## TiSi2 (titanium disilicide) (Fddd, No. 70), freestanding (001) thin film (t = 1.7 nm), a < b < c, 8 atomic layers thick, ordered N adlayer on the top surface at 5.1 atoms/nm²
DFT-r2SCAN results
remark: not checked against measurements; magnetic here, unlike the bulk, perhaps spuriously
adsorption energy per N atom (against ½ N2, negative if bound, without zero-point energy): -1.57 eV

## RuAl (Pm-3m), free-standing 1.04 nm thick (100) film, 7 atomic layers, both faces Al-terminated, with 5.6 N atoms/nm² adsorbed in an ordered layer on the top face
RPBE on rescaled r²SCAN geometries results
remark: not checked against measurements
adsorption energy per N atom (against ½ N2, negative if bound, without zero-point energy): 0.30 eV

## Ta (tantalum) (Im-3m, No. 229), freestanding (110) thin film (t = 0.7 nm), slab of 3 atomic layers, ordered N adlayer (6.5 atoms/nm²) on the top surface
DFT-r2SCAN results
remark: not checked against measurements
adsorption energy per N atom (against ½ N2, negative if bound, without zero-point energy): -2.50 eV

## RhAl (rhodium aluminide) (Pm-3m, No. 221), freestanding (110) thin film (t = 0.63 nm), slab of 3 atomic layers, ordered N adlayer (8 atoms/nm²) on the top surface
DFT-r2SCAN results
remark: not checked against measurements; magnetic here, unlike the bulk, perhaps spuriously; the adsorbed layer is unstable against desorbing as molecules
adsorption energy per N atom (against ½ N2, negative if bound, without zero-point energy): 0.69 eV

## W (tungsten) (Im-3m, No. 229), freestanding (110) thin film (t = 0.67 nm), slab of 3 atomic layers, ordered N adlayer (7 atoms/nm²) on the top surface
DFT-r2SCAN results
remark: not checked against measurements
adsorption energy per N atom (against ½ N2, negative if bound, without zero-point energy): -1.81 eV

## CoSi2 (cobalt disilicide) (Fm-3m, No. 225), freestanding (111) thin film (t = 1.84 nm), 18-atomic-layer slab, Si-terminated on both sides, unrelaxed spacing of 0.77 Å to the subsurface Co layer, ordered N adlayer of 8.2 atoms/nm² on the top surface
DFT-r2SCAN results
remark: not checked against measurements; the adsorbed layer is unstable against desorbing as molecules
adsorption energy per N atom (against ½ N2, negative if bound, without zero-point energy): 1.25 eV

## CuAl2 (copper dialuminide) (I4/mcm, No. 140), freestanding (110) thin film (t = 0.99 nm), atomic layers: 9, termination: Al on both faces, as-cut spacing to next Al layer: 1.35 Å, adsorbate: ordered N on top face, coverage: 4.9 atoms/nm²
PBEsol on rescaled r²SCAN geometries results
remark: not checked against measurements
adsorption energy per N atom (against ½ N2, negative if bound, without zero-point energy): -0.85 eV

## CoAl (cobalt aluminide) (Pm-3m, No. 221), freestanding (110) thin film (t = 0.8 nm), slab of 4 atomic layers, ordered N adlayer (8.9 atoms/nm²) on the top surface
RPBE on rescaled PBEsol geometries results
remark: not checked against measurements
adsorption energy per N atom (against ½ N2, negative if bound, without zero-point energy): 0.54 eV

## NiAl (nickel monoaluminide) (Pm-3m, No. 221), freestanding (110) thin film (t = 0.61 nm), slab of 3 atomic layers, ordered N adlayer (8.6 atoms/nm²) on the top surface
RPBE on rescaled r²SCAN geometries results
remark: not checked against measurements
adsorption energy per N atom (against ½ N2, negative if bound, without zero-point energy): 0.62 eV

## Mo (molybdenum) (Im-3m, No. 229), freestanding (110) thin film (t = 1.12 nm), slab of 5 atomic layers, ordered N adlayer (7.1 atoms/nm²) on the top surface
DFT-r2SCAN results
remark: not checked against measurements
adsorption energy per N atom (against ½ N2, negative if bound, without zero-point energy): -1.65 eV

## Ir (Fm-3m), free-standing 0.77 nm thick (100) film, 4 atomic layers, with 6.7 N atoms/nm² adsorbed in an ordered layer on the top face
RPBE on rescaled r²SCAN geometries results
remark: not checked against measurements
adsorption energy per N atom (against ½ N2, negative if bound, without zero-point energy): 0.23 eV

## MoSi2 (molybdenum disilicide) (I4/mmm, No. 139), freestanding (110) thin film (t = 1.81 nm), slab of 8 atomic layers, ordered N adlayer (5.6 atoms/nm²) on the top surface
DFT-r2SCAN results
remark: not checked against measurements
adsorption energy per N atom (against ½ N2, negative if bound, without zero-point energy): -0.62 eV

## MoP (molybdenum phosphide) (P-6m2, No. 187), freestanding (0001) thin film (t = 1.75 nm), 11 atomic planes, Mo termination on each side, ordered N adsorption on the top surface at 5.5 atoms nm⁻²
DFT-r2SCAN results
remark: not checked against measurements
adsorption energy per N atom (against ½ N2, negative if bound, without zero-point energy): -1.96 eV

## NbAs (niobium arsenide) (I41md, No. 109), freestanding (001) thin film (t = 1.18 nm), asymmetric slab of 8 atomic layers, ordered N adlayer (8.3 atoms/nm²) on the Nb-terminated top surface
DFT-r2SCAN results
remark: not checked against measurements; for the clean film: magnetic here, unlike the bulk, perhaps spuriously
adsorption energy per N atom (against ½ N2, negative if bound, without zero-point energy): -0.65 eV

## Ru (P63/mmc), free-standing 1.07 nm thick (0001) film, 5 atomic layers, with 7.9 N atoms/nm² adsorbed in an ordered layer on the top face
PBEsol on rescaled r²SCAN geometries results
remark: not checked against measurements
adsorption energy per N atom (against ½ N2, negative if bound, without zero-point energy): -0.92 eV

## Cu (copper) (Fm-3m, No. 225), freestanding (111) thin film (t = 1.86 nm), slab of 9 atomic layers, ordered N adlayer (9 atoms/nm²) on the top surface
RPBE on rescaled r²SCAN geometries results
remark: not checked against measurements
adsorption energy per N atom (against ½ N2, negative if bound, without zero-point energy): 2.21 eV